DFT results

Task: estimate the r²SCAN+rVV10 result for the reaction O-[C5H13O2Si]* + HfCl4 → O-HfCl3* + [C5H13O2Si]Cl* at a full inhibitor layer of trimethoxy(propyl)silane (bound by Si(nPr)(OMe)3 + H* → SiC5H13O2* + CH4O; 2.0 per nm²), less one molecule per cell, on amorphous TiO2 with 4.1 OH per nm² (1.46 nm² cell) (remark: not checked against measurements; one patch of a glass that a learned potential made; other bonds change too).
Answer: reaction energy to the adsorbed products, relative to the separated reactants -0.55 eV

Task: estimate the LC-ωPBE-D3(BJ)/SMD//B3LYP-D4 result for Si–O bond cleavage in SiH2(OH)–OSiH3 (hydrogen silsesquioxane cluster model) by F⁻ in aqueous solution (3 extra explicit H2O, [etchant] = 1 M, associative pathway) (remark: this method missed its lab check; rough, as its top isn't a saddle).
Answer: largest free energy barrier at 25 °C measured from the reactants or any preceding minimum 70.2 kJ/mol and log10 k (Eyring, per bond, k in s⁻¹, 25 °C, 1 M etchant) 0.5

Task: estimate the r²SCAN result for Ru2Al3 [I4/mmm].
Answer: unrelaxed bulk modulus (homogeneous strain, fixed internal coordinates) 199 GPa

Q: What does r²SCAN give for an O vacancy near the interface of La-doped HfO2/SiO2 on Si(001) (0.2 Å into the amorphous HfO2 from interface 2, the first interface of SiO2 with HfO2) (remark: one site in one model; a metastable level in HSE06; the same calculation in HSE06 missed its lab check)?
A: The +1/0 trap level above the silicon valence band edge is 0.45 eV.

Q: What does LDA give for perovskite SrZrO3:Ba (6 Ba_Sr per 8 f.u.) (single quasirandom supercell, lattice fixed at its zero-stress parameters, P21/m phase, a ≤ b ≤ c in pseudocubic notation, single-domain state at 0 K) (remark: the same calculation in r2SCAN+rVV10 missed its lab check)?
A: The directionally averaged static relative permittivity ε_r is 44.1, the zero-frequency relative permittivity along a is 45.7, the b-axis static dielectric constant is 46.8 and the static dielectric tensor component ε_cc is 39.8.

Task: estimate the PBEsol on r²SCAN geometries result for a Ni dopant on a N site (Ni_N) in Mo1 N1 [Pnma] (rich limits from the elemental reference phases or the onset of spontaneous vacancy formation, neglecting secondary compound phases) (remark: not checked against measurements; the perfect host can distort, which makes this less sure).
Answer: Ni impurity formation energy in the Mo-rich limit, referenced to bulk Ni 2.66 eV and Ni impurity formation energy in the N-rich limit, referenced to bulk Ni 3.73 eV

Task: estimate the rev-vdW-DF2 result for the elementary step Al(C2H5)F2* + * → AlF2* + C2H5* on Al-terminated Al3Ti(110) (remark: this method missed its lab check; the top lies below the separated reactants or products).
Answer: energy barrier for the surface reaction from the adsorbed initial state 0.50 eV and transition-state energy relative to the gas-phase reactant -1.42 eV

Task: estimate the ωB97M-V//ωB97X-D3(BJ) result for gaseous GaMe2(nPr) (name: dimethyl(propyl)gallium).
Answer: IP_vert 9.05 eV

Task: estimate the LAK on r²SCAN geometries result for an O atom (bonded to 3 In and 1 Ga; 3.83 Å from the defect) at an O vacancy holding two H (charge 0; as two H on metals; the missing O was bonded to 1 In and 2 Ga; nearest metals Ga at 1.9 Å, Ga at 2.0 Å, In at 2.2 Å, In at 3.5 Å and Ga at 3.7 Å) in amorphous In-Ga oxide (In:Ga = 1:1) (remark: such values missed their lab check; a learned potential made the glass; the sign means little, as η is near 1).
Answer: oxygen-17 quadrupolar coupling C_Q -2.27 MHz

Q: What does r²SCAN+rVV10 give for an F atom (bonded to Si; one of 2 alike) of intact adsorbed SiF2 on bare Ir(111) surface (surface coverage 0.98 nm⁻²)?
A: The F–Si bond length is 1.59 Å and the height h above the top non-H atom of the adsorbate-free slab is 3.0 Å.

Q: What does LDA give for wurtzite AlN:Be (6.25% of cation sites) with compensating N vacancies (2.08% of N sites) (zero stress, one Al45Be3N47 special quasirandom structure (SQS)) (remark: the same calculation in r2SCAN+rVV10 missed its lab check)?
A: The thickness-extensional coupling factor squared, k_t² is 8.7 %.

Task: estimate the rev-vdW-DF2 result for cyclo[C(C(CH2)(CH3))CHCHC(CH3)CHCH](ads) → cyclo[C(C(CH2)2)CHCHC(CH3)CHCH](ads) + H(ads) on Ru(10-15) (remark: this method missed its lab check).
Answer: energy barrier for the surface reaction from the adsorbed initial state 0.37 eV and transition-state energy relative to the gas-phase reactant -3.64 eV

Task: estimate the rev-vdW-DF2 result for the SiBr2I/HfSi(210) adsorption system (Si-terminated surface, crystal axes chosen so that b < c < a) (remark: this method missed its lab check).
Answer: formation energy with HBr(g), SiH4(g), HI(g) and H2(g) as reference species -4.60 eV

Q: What does scalar-relativistic r²SCAN give for an isolated pair of neutral Ag and Lu atoms (lowest electronic state found)?
A: The E(HOMO) at a distance of 1.5 Å is -3.65 eV, the E(HOMO) at a distance of 1.6 Å is -3.46 eV, the E(HOMO) at a distance of 1.8 Å is -3.65 eV, the E(HOMO) at a distance of 2 Å is -3.71 eV, the E(HOMO) at a distance of 2.2 Å is -3.78 eV and the E(HOMO) at a distance of 2.4 Å is -3.84 eV.

Q: What does r²SCAN give for layered h-AlN (constrained flat) doped with 2.08 cat.% Be and with O on 2.08% of the anion sites (zero stress, one Al47BeN47O special quasirandom structure (SQS)) (remark: not checked against measurements)?
A: The a is 3.289 Å and the unit-cell parameter c is 4.134 Å.

Q: What does r²SCAN+SOC + Boltzmann transport with a constant mean free path give for Al2 B1 La1 Ru2 [P4/mmm] (after r2SCAN structural relaxation) (remark: the same calculation in r2SCAN missed its lab check)?
A: The ordinary low-field Hall coefficient R_H for B ∥ a at 295 K (negative for electrons) is 8.75 ×10⁻¹⁰ m³/C, the ordinary Hall coefficient R_0 in the low-field limit (T = 295 K, H ∥ c, negative for electrons) is 1.61 ×10⁻¹⁰ m³/C and the 295 K ordinary Hall coeff. (low field, avg. over directions, − for electrons, + for holes) is 6.37 ×10⁻¹⁰ m³/C.

Q: What does LDA give for polar orthorhombic (Pca21) Hf0.5Zr0.5O2 with S on 3.12% of the anion sites (stress-free, one quasi-random Hf16Zr16O62S2 cell, uniform polarization reversal with oxygen crossing the cation planes, through Pbcm) (remark: the same calculation in r2SCAN+rVV10 missed its lab check; real films switch at far lower fields)?
A: The ideal coercive field from the steepest point of the switching energy profile, forward is 13.2 MV/cm and the backward intrinsic coercive field (maximum-slope estimate from the switching path) is 13.0 MV/cm.

Task: estimate the rev-vdW-DF2//r²SCAN+rVV10 result for the reaction O-H* + Hf(NEtMe)4 → O-Hf(NEtMe)3* + HNEtMe (Hf(NEtMe)4 = tetrakis(ethylmethylamido)hafnium) at a full inhibitor layer of acetylacetone (enol) (bound by Hacac + OH* → C5H7O2* + H2O; 3.3 per nm²), less one molecule per cell, on amorphous HfO2 film surface with an areal OH density of 6.7/nm² (surface cell area 1.19 nm²) (remark: not checked against measurements; one patch of a glass that a learned potential made).
Answer: ΔE‡ relative to the separated reactants 1.05 eV, ΔE_TS = E_TS(with inhibitor) − E_TS(without inhibitor), best site on each surface 2.81 eV, reaction energy to the adsorbed products, relative to the separated reactants 1.08 eV and overall energy change of reaction from isolated reactants to isolated products 1.28 eV

Task: estimate the PBEsol result for polar orthorhombic Hf0.5Zr0.5O2 with Sn substituting for 6.25% of the cations (fully relaxed, one Hf15Zr15Sn2O64 SQS, uniform switching through the tetragonal P4_2/nmc structure) (remark: the same calculation in r2SCAN+rVV10 missed its lab check; real films switch at far lower fields).
Answer: ideal coercive field from the steepest point of the switching energy profile, forward 13.4 MV/cm and backward intrinsic coercive field (maximum-slope estimate from the switching path) 13.8 MV/cm

Task: estimate the PBEsol result for cobalt at the Σ7 (111) twist boundary in face-centered cubic copper (solute concentration at the boundary of 1 atom/1.16 nm²) (remark: only its sign in r2SCAN was checked against measurements).
Answer: change in ideal work of separation per segregant atom, Rice-Wang thermodynamic model, segregant at its most favourable site on either fracture surface (negative if embrittling) 0.03 eV

Q: What does r²SCAN+rVV10 with PBEsol's Born charges and ε∞ give for rutile TiO2 with 1 Al for Ti and 1 F for O in 8 formula units (lowest arrangement found, (110) film clamped to the lattice of IrO2, space group Cm, the ideal rutile cell's axes a ≤ b, single domain at 0 K and fixed strain) (remark: this method missed its lab check; the cell is polar, so this may be a frozen ferroelectric's response; undoped rutile TiO2 comes out much too soft)?
A: The smallest principal value of the zero-frequency dielectric tensor is 49.4, the intermediate principal component of the diagonalized static dielectric tensor is 61.0 and the maximum principal static relative permittivity is 95.2.

Task: estimate the r²SCAN result for Cd-doped tetragonal (P42/nmc) Hf0.5Zr0.5O2 with Cd on 6.25% of cation sites and compensating vacancies on 3.12% of O sites (zero stress, one Hf15Zr15Cd2O62 special quasirandom structure (SQS)) (remark: not checked against measurements; the tetragonal cell is distorted, and is tetragonal only on average).
Answer: computed bandgap energy (counting any defect levels) 4.1 eV

Task: estimate the B2GP-PLYP-D3(BJ)//ωB97X-D3(BJ) result for the gas-phase dissociative ionization e⁻ + Hhfac → CF3C(OH)CC(O)CF3 + H⁺ + 2 e⁻ (parent molecule: hexafluoroacetylacetone (enol)) (remark: this method's mean absolute error is over its lab check's limit).
Answer: thermochemical threshold at 0 K 18.64 eV

Task: estimate the r²SCAN result for antipolar orthorhombic Pbca Hf0.75Zr0.25O2 with 3.12% uncompensated O vacancies on the O sites (zero stress, one Hf24Zr8O62 special quasirandom structure (SQS)) (remark: not checked against measurements).
Answer: ΔE vs. Pca2_1 -15.8 meV per formula unit